Compound & Case & Theory & Remark & Result \\
\hline
MoOCl4* → MoOCl3* + Cl* on O-precovered, Si-terminated Mo3Si(110) (14.8 O/nm²) & lateral cell area: 1.35 nm² & rev-vdW-DF2 & this method missed its lab check on clean surfaces' barriers; the surface itself rearranges; an adsorbed state may be short-lived; only a state on top of the layer, and a chemisorbed one may have been missed; it may split as it lands; the layer has a lower arrangement that the search missed; the layer rearranges into a higher form than its reference, and a lower one may exist & activation barrier from the adsorbed reactant 0.67 eV \\
bond-breaking step H2O2* → OOH* + hydrogen adatom on iridium (111) with a preadsorbed PF3 density of 2.9 nm⁻² & lateral cell area: 1.03 nm² & rev-vdW-DF2 & this method missed its lab check on clean surfaces' barriers; a reactant or product has no intact minimum; further bonds break past the saddle & activation barrier from the adsorbed reactant 0.63 eV; energy of the transition state less that on the clean surface, both relative to the gas 0.05 eV \\
reaction Co(acac)2* → Co(acac)* + acac* on Si-terminated CoSi2(111) precovered with 2.7 N(CH3)2 per nm² & 1.49 nm² cell, acac: acetylacetonate & r²SCAN+rVV10//rev-vdW-DF2 & the same calculation in rev-vdW-DF2 missed its lab check on clean surfaces' barriers; may be bound too weakly, as this method favours another spin; the top lies below the separated reactants or products & activation barrier from the adsorbed reactant -0.17 eV; energy of the transition state relative to the gas-phase reactant -1.52 eV; energy of the transition state less that on the clean surface, both relative to the gas 0.11 eV \\
the reaction Si2H6* → SiH3SiH2* + H* on Co/Si-terminated CoSi(100) precovered with 4.3 PF3 per nm² & 1.17 nm² cell & r²SCAN+rVV10//rev-vdW-DF2 & the same calculation in rev-vdW-DF2 missed its lab check on clean surfaces' barriers; the slab's lower magnetic state isn't used & activation barrier from the adsorbed reactant 0.11 eV; reverse activation barrier from the separately adsorbed products 0.26 eV; energy of the transition state relative to the gas-phase reactant -1.19 eV; energy of the transition state less that on the clean surface, both relative to the gas 1.27 eV \\
the reaction CH3CH(CH3)NH* → CH3CH(CH3)N* + H* on Ni/Si-terminated NiSi(010) (axes b < a < c) & - & optB88-vdW//rev-vdW-DF2 & the same calculation in rev-vdW-DF2 missed its lab check & activation barrier from the adsorbed reactant 1.07 eV \\
the reaction CH3NC(CH2)NCH3* → CH3NC(CH2)NCH2* + H* on Al/Cu-terminated θ-CuAl2(101) & - & optB88-vdW//rev-vdW-DF2 & the same calculation in rev-vdW-DF2 missed its lab check & activation barrier from the adsorbed reactant 1.19 eV \\
the reaction CH3CH2I* → CH2CH2I* + H* on Mo(110) precovered with 8.9 Cl per nm² & 1.12 nm² cell & r²SCAN+rVV10//rev-vdW-DF2 & the same calculation in rev-vdW-DF2 missed its lab check on clean surfaces' barriers; the barrier may be too high, as the path starts above the reactants' lowest state; the layer rearranges into a higher form than its reference, and a lower one may exist & activation barrier from the adsorbed reactant 1.65 eV; energy of the transition state relative to the gas-phase reactant 1.28 eV \\
Hf(NH2)F2* → HfF2* + NH2* on Hf/N-terminated HfN(100) & - & rev-vdW-DF2 & this method missed its lab check & activation barrier from the adsorbed reactant 1.06 eV \\